Computed values

Within r2SCAN+rVV10, the reaction Si-O + H2O → Si-OH + H-O of one molecule with one Si-O bond in Si32C16O48H32 model of organosilicate glass (SiCOH) in which one bridge in four is CH2 (at one 1.63 Å bond picked as typical, with the attacked Si bonded to 4 O, and the leaving O to 2 Si at an angle of 144° to the bond, in the product) (remark: the glass is a bond-switching model) is found to have a Bader charge on the attacked Si atom of 3.26 e, a Bader charge of the leaving oxygen of -1.44 e, a Bader charge q of the O from the incoming molecule of -1.49 e and a Bader charge q(H) of the transferred atom of 0.63 e. Within r2SCAN+rVV10, the reaction Si-N + H2O → Si-OH + H-N of one molecule with one Si-N bond in hydrogenated amorphous silicon carbonitride (SiCN:H) with 21% H (modelled as Si46N32C26H28) (at one 1.79 Å bond picked for a low transition state and for a low product, with the attacked Si bonded to 1 H and 3 N, and the leaving N to 3 Si at angles of 89° and 120° to the bond, at the transition state) (remark: the glass is a bond-switching model; the highest of 2 saddles) is found to have a Bader charge on the attacked Si atom of 2.96 e, a Bader charge of the leaving nitrogen of -2.29 e, a Bader charge q of the O from the incoming molecule of -1.30 e and a Bader charge q(H) of the transferred atom of 0.61 e. The reaction Si-CH3 + NH3 → Si-NH2 + CH4 of one molecule with one Si-CH3 bond in Si27C18O45H54 model of organosilicate glass (SiCOH) with a methyl-to-silicon ratio of 2:3 (at one 1.83 Å bond picked for a low transition state, with the attacked Si bonded to 3 O and 1 C, and the leaving C to 3 H and 1 Si at angles of 110°, 110° and 112° to the bond, in the product) was studied in r2SCAN+rVV10 (remark: the glass is a bond-switching model), where its Bader charge on the attacked Si atom equals 3.23 e and its Bader charge q of the N from the incoming molecule equals -1.66 e. The reaction Si-O + NH3 → Si-NH2 + H-O of one molecule with one Si-O bond in organosilicate glass (SiCOH) with one methyl group to each Si (modelled as Si22C22O33H66) (at one 1.63 Å bond picked as typical, with the attacked Si bonded to 3 O and 1 C, and the leaving O to 2 Si at an angle of 148° to the bond, with the molecule beside it, before it reacts) was studied in r2SCAN+rVV10 (remark: the glass is a bond-switching model), where its Bader charge on the attacked Si atom equals 3.15 e, its Bader charge of the leaving oxygen equals -1.65 e, its Bader charge q of the N from the incoming molecule equals -1.19 e and its Bader charge q(H) of the transferred atom equals 0.42 e. Within r2SCAN+rVV10, the reaction Si-Si + NH3 → Si-NH2 + H-Si of one molecule with one Si-Si bond in amorphous SiC:H with a hydrogen content of 42 at.% (simulation cell Si40C44H60) (at one 2.47 Å bond picked for a low transition state, with the attacked Si bonded to 3 C and 1 Si, and the leaving Si to 3 C and 1 Si at angles of 101°, 110° and 119° to the bond, with the molecule beside it, before it reacts) (remark: the glass is a bond-switching model) is found to have a Bader charge on the attacked Si atom of 2.23 e, a Bader charge of the leaving silicon of 1.83 e, a Bader charge q of the N from the incoming molecule of -1.32 e and a Bader charge q(H) of the transferred atom of 0.42 e. Within r2SCAN+rVV10, the reaction Si-Si + NH3 → Si-NH2 + H-Si of one molecule with one Si-Si bond in hydrogenated amorphous silicon, with 10% H (modelled as H12Si108) (at one 2.37 Å bond picked as typical, with the attacked Si bonded to 4 Si, and the leaving Si to 4 Si at angles of 90°, 96° and 116° to the bond, at the transition state) (remark: a learned potential made the glass; the highest of 2 saddles) is found to have a Bader charge on the attacked Si atom of 0.62 e, a Bader charge of the leaving silicon of -0.26 e, a Bader charge q of the N from the incoming molecule of -1.45 e and a Bader charge q(H) of the transferred atom of 0.41 e. The reaction Si-O + HF → Si-F + H-O of one molecule with one Si-O bond in amorphous SiO2 of low density (at one 1.62 Å bond picked as typical, with the attacked Si bonded to 4 O, and the leaving O to 2 Si at an angle of 129° to the bond, before the molecule comes) was studied in r2SCAN+rVV10 (remark: the glass is a bond-switching model), where its Bader charge on the attacked Si atom equals 3.26 e and its Bader charge of the leaving oxygen equals -1.62 e. The reaction Si-Si + HF → Si-F + H-Si of one molecule with one Si-Si bond in amorphous Si44O66 cell representing SiOₓ at x = 1.5 (at one 2.33 Å bond picked as typical, with the attacked Si bonded to 1 O and 3 Si, and the leaving Si to 3 O and 1 Si at angles of 105°, 110° and 115° to the bond, before the molecule comes) was studied in r2SCAN+rVV10 (remark: the glass is a bond-switching model), where its Bader charge on the attacked Si atom equals 1.00 e and its Bader charge of the leaving silicon equals 2.25 e. Within r2SCAN+rVV10, the reaction Si-CH3 + CH3OH → Si-OCH3 + CH4 of one molecule with one Si-CH3 bond in hydrogenated amorphous silicon carbon nitride (SiCN:H) with 39 at.% H (model composition Si36N22C28H54) (at one 1.87 Å bond picked as typical, with the attacked Si bonded to 1 H and 3 C, and the leaving C to 3 H and 1 Si at angles of 105°, 113° and 114° to the bond, with the molecule beside it, before it reacts) (remark: the glass is a bond-switching model) is found to have a Bader charge on the attacked Si atom of 2.74 e, a Bader charge of the leaving carbon of -0.69 e, a Bader charge q of the O from the incoming molecule of -1.21 e and a Bader charge q(H) of the transferred atom of 0.63 e. Within r2SCAN+rVV10, the reaction Si-O + H2O → Si-OH + H-O of one molecule with one Si-O bond in amorphous SiO2 with one OH group per six Si atoms (Si36O75H6 model) (at one 1.62 Å bond picked as typical, with the attacked Si bonded to 4 O, and the leaving O to 2 Si at an angle of 131° to the bond, before the molecule comes) (remark: the glass is a bond-switching model) is found to have a Bader charge on the attacked Si atom of 3.27 e and a Bader charge of the leaving oxygen of -1.63 e. The reaction Si-F + HBr → Si-Br + HF of one molecule with one Si-F bond in FSG (SiOF) with 7 at.% F (modeled as Si36F8O68) (at one 1.58 Å bond picked as typical, with the attacked Si bonded to F at 1.58, O at 1.60, O at 1.62 and O at 1.62 Å, and the leaving F to 1 Si, at the transition state) was studied in r2SCAN+rVV10 (remark: the glass is a bond-switching model), where its Bader charge on the attacked Si atom equals 3.17 e, its Bader charge of the leaving fluorine equals -0.79 e, its Bader charge q of the Br from the incoming molecule equals -0.52 e and its Bader charge q(H) of the transferred atom equals 0.57 e. Within r2SCAN+rVV10, the reaction Si-O + HCl → Si-Cl + H-O of one molecule with one Si-O bond in organosilicate glass (SiCOH) with CH3/Si = 1/3 (Si30C10O55H30 model) (at one 1.62 Å bond picked as typical, with the attacked Si bonded to 4 O, and the leaving O to 2 Si at an angle of 132° to the bond, before the molecule comes) (remark: the glass is a bond-switching model) is found to have a Bader charge on the attacked Si atom of 3.27 e and a Bader charge of the leaving oxygen of -1.63 e. Within r2SCAN+rVV10, the reaction Si-H + HF → Si-F + H2 of one molecule with one Si-H bond in silicon-rich amorphous SiN:H containing 13 at.% hydrogen (modeled as Si52N56H16) (at one 1.48 Å bond picked as typical, with the attacked Si bonded to 1 H and 3 N, and the leaving H to 1 Si, in the product) (remark: the glass is a bond-switching model) is found to have a Bader charge on the attacked Si atom of 3.15 e and a Bader charge q of the F from the incoming molecule of -0.86 e. The reaction Si-H + HF → Si-F + H2 of one molecule with one Si-H bond in a-SiN:H with 20 at.% H (Si44N62H26 model) (at one 1.48 Å bond picked for a low transition state, with the attacked Si bonded to H at 1.48, N at 1.71, N at 1.76 and N at 1.79 Å, and the leaving H to 1 Si, before the molecule comes) was studied in r2SCAN+rVV10 (remark: the glass is a bond-switching model), where its Bader charge on the attacked Si atom equals 2.99 e and its Bader charge of the leaving hydrogen equals -0.68 e. The reaction Si-O + HF → Si-F + H-O of one molecule with one Si-O bond in Si2N2O (amorphous) (at one 1.62 Å bond picked for a low transition state, with the attacked Si bonded to 2 O and 2 N, and the leaving O to 2 Si at an angle of 94° to the bond, in the product) was studied in r2SCAN+rVV10 (remark: a learned potential made the glass; other bonds change too; the molecule splits at another bond first; the attacked bond doesn't fully break), where its Bader charge on the attacked Si atom equals 3.16 e, its Bader charge of the leaving oxygen equals -1.46 e, its Bader charge q of the F from the incoming molecule equals -0.89 e and its Bader charge q(H) of the transferred atom equals 0.66 e. Within r2SCAN+rVV10, the reaction Si-O + H2 → Si-H + H-O of one molecule with one Si-O bond in P-doped silica glass (PSG, atomic P/Si = 1/8, Si32P4O74 supercell) (at one 1.63 Å bond picked for a low product, with the attacked Si bonded to 4 O, and the leaving O to 2 Si at an angle of 156° to the bond, in the product) (remark: the glass is a bond-switching model) is found to have a Bader charge on the attacked Si atom of 3.13 e, a Bader charge of the leaving oxygen of -1.48 e, an AIM charge on the attacking hydrogen atom from the reactant molecule of -0.67 e and a Bader charge q(H) of the transferred atom of 0.67 e.